Computed values

Cs2VOF5 (space group I4mm) by GGA-PBEsol => energy of formation -2.9 eV per atom
2H-tungsten disulphide (space group P63/mmc) by optB86b-vdW => energy of formation -0.9 eV per atom [experiment: formation enthalpy = -259.4 kJ/mol (C7, 298.15 K)]
Ba2ZrTe4 (space group Pbam) by r2SCAN+rVV10 => energy of formation -1.6 eV per atom
Cd3SnSe5 (space group C222) by r2SCAN+rVV10 => energy of formation -0.6 eV per atom
Hf2N2S (space group Immm) by r²SCAN => energy of formation -2.0 eV per atom
LiBe2GaS4 (space group I-42m) by r²SCAN => energy of formation -1.2 eV per atom
Ba3AgS3Cl (space group R3m) by r²SCAN => energy of formation -2.0 eV per atom
KBeB3N4 (space group C2) by r²SCAN => energy of formation -1.2 eV per atom
BiReO4 (space group Cmcm) by r²SCAN => energy of formation -1.6 eV per atom
TlCl (space group Cmcm) by optB86b-vdW => energy of formation -1.1 eV per atom [experiment: TlCl (Pm-3m): formation enthalpy = -48.6 kcal/mol (298 K)]
NaAgSn2Te3 (space group R3m) by r2SCAN+rVV10 => energy of formation -0.4 eV per atom
NaAgSe (space group Cmcm) by HSE => energy of formation -0.7 eV per atom
DyReSi2 (space group Cmcm) by r²SCAN => energy of formation -0.6 eV per atom
SbSiTe3 (space group R-3) by r2SCAN+D4 => energy of formation -0.1 eV per atom
K3BaHTe2 (space group I4mm) by r²SCAN => energy of formation -1.2 eV per atom
ScCoC2 (space group Amm2) by r²SCAN => energy of formation -0.4 eV per atom
Po2O3(CO3) (space group Cmc21) by r2SCAN+rVV10 => energy of formation -1.2 eV per atom
ZrAgSn (space group P63mc) by GGA-PBEsol => energy of formation -0.4 eV per atom
CdAs2 (space group Pna21) by r2SCAN+D4 => energy of formation -0.1 eV per atom [experiment: CdAs2 (tetragonal, I4122): formation enthalpy = -17.5 kJ/mol (298 K)]
LiYGe (space group Pnma) by r²SCAN => energy of formation -0.6 eV per atom
trichlorosulfonium tetrachloroaluminate (space group R3m) by r2SCAN+D4 => energy of formation -1.0 eV per atom
silicon mononitride (space group Pnnm) by r²SCAN => energy of formation -1.0 eV per atom
Li2CaMgCl6 (space group C2/c) by r²SCAN => energy of formation -2.3 eV per atom
BaMg2Ge2 (space group P4/nmm) by r²SCAN => energy of formation -0.5 eV per atom